elpasolite Rb<sub>2</sub>KScF<sub>6</sub> in Fm-3m, cubic by r2SCAN meta-GGA → net magnetization 0.00 μB/atom
FeCo<sub>2</sub>B in Pnma, orthorhombic by revTPSS → net magnetization 1.20 μB/atom
Al<sub>2</sub>Mo<sub>4</sub>O<sub>9</sub> in P-3c1, trigonal by HSE06 hybrid DFT → net magnetization 0.00 μB/atom
FeTi<sub>3</sub>S<sub>6</sub> in P-31c, trigonal by r2SCAN meta-GGA → net magnetization 0.22 μB/atom; vs measured: FeTi3S6 (phase not stated): saturation moment per atom = 0.21 μB (saturation moment, per intercalated metal atom)
chromium gallium carbide in P6<sub>3</sub>/mmc, hexagonal by r2SCAN meta-GGA → net magnetization 0.00 μB/atom
Zr<sub>7</sub>N<sub>8</sub> in P-1, triclinic by r2SCAN meta-GGA → net magnetization 0.00 μB/atom
IrO(O<sub>2</sub>)F in Immm, orthorhombic by r²SCAN+rVV10 → net magnetization 0.00 μB/atom
B<sub>4</sub>CN<sub>4</sub> in P-3m1, trigonal by r²SCAN+rVV10 → net magnetization 0.00 μB/atom
CaAuAlO4 in P21/c by r2SCAN meta-GGA → net magnetization 0.00 μB/atom
K<sub>2</sub>AgCuF<sub>6</sub> in P2<sub>1</sub>/c, monoclinic by r²SCAN+U+rVV10 → net magnetization 0.00 μB/atom
Mg(VO)<sub>2</sub>(PO<sub>4</sub>)<sub>2</sub> in C2/m, monoclinic by r²SCAN+U → net magnetization 0.00 μB/atom
In<sub>9</sub>B in P6<sub>3</sub>/mmc, hexagonal by r2SCAN meta-GGA → net magnetization 0.00 μB/atom
ScAuSi in F-43m, cubic by r2SCAN meta-GGA → net magnetization 0.00 μB/atom
AgZnBSe<sub>3</sub> in Pna2<sub>1</sub>, orthorhombic by r²SCAN+rVV10 → net magnetization 0.00 μB/atom
Mg<sub>4</sub>BAsSe<sub>4</sub> in Pca2<sub>1</sub>, orthorhombic by r²SCAN+rVV10 → net magnetization 0.00 μB/atom
BaNi<sub>2</sub>Fe<sub>8</sub>O<sub>13</sub>(TeO<sub>3</sub>)<sub>2</sub> in R3, rhombohedral by r²SCAN+U+rVV10 → net magnetization 0.00 μB/atom
lithium orthoniobate in P-1, triclinic by r2SCAN meta-GGA → net magnetization 0.00 μB/atom
Au5VO4 in I-4m2 by r²SCAN+U → net magnetization 0.18 μB/atom
AlSi in R-3m by r2SCAN meta-GGA → net magnetization 0.00 μB/atom
Sc4Co3NiIn2 in Amm2 by r2SCAN meta-GGA (remark: the magnetic order is undecided) → net magnetization 0.00 μB/atom
Na<sub>5</sub>Hf<sub>3</sub>Ti<sub>4</sub>Te<sub>14</sub> in R-3m, rhombohedral by r2SCAN meta-GGA (remark: the magnetic order is undecided) → net magnetization 0.16 μB/atom
Ga2SiS5 in P2 by r²SCAN+rVV10 → net magnetization 0.00 μB/atom
CoPd3Ge2 in P-62m by r2SCAN meta-GGA → net magnetization 0.00 μB/atom
LaMnAlO<sub>4</sub> in P3, trigonal by r²SCAN+U → net magnetization 0.14 μB/atom
LaMnRhO4 in P-1 by r²SCAN+U (remark: the magnetic order is undecided) → net magnetization 0.55 μB/atom
Li3MnAl3O7 in R3m by r²SCAN+U → net magnetization 0.00 μB/atom
LaYNiS<sub>5</sub> in P4/nmm, tetragonal by r²SCAN+rVV10 → net magnetization 0.00 μB/atom
LiBa₃RuMoO₉ in No. 164 by r²SCAN+U+rVV10 → net magnetization 0.00 μB/atom
Li13Mn17O40 in P-1 by r²SCAN+U (remark: the magnetic order is undecided) → net magnetization 0.54 μB/atom
Cu<sub>3</sub>AlO<sub>6</sub> in Pmma, orthorhombic by r2SCAN meta-GGA (remark: the magnetic order is undecided) → net magnetization 0.14 μB/atom
iron(III) tantalate in I4<sub>1</sub>/a, tetragonal by r2SCAN meta-GGA → net magnetization 0.00 μB/atom
MgHfZn<sub>2</sub> in R3m, rhombohedral by r2SCAN meta-GGA → net magnetization 0.08 μB/atom